At the GGA-PBEsol level, the band of the bend of OH bonded to Si (mixed with the C-C stretch of CH3 bonded to C; the lower in wavenumber of 2 such; 2 modes per cell) at the reacting site after the step O-SiMe3* + SiH2(NEt2)2 → O-SiH2(NEt2)* + SiMe3(NEt2) (earlier: SiMe3(NMe2) binds at O-H and loses NMe2 as HNMe2) on α-cristobalite SiO2(101) surface with 4.9 single silanol groups per nm² (1.6 nm² per periodic cell) (remark: not checked against measurements; the product may have lower forms) shows an infrared intensity (per cell, field normal to the surface) of 17 km/mol.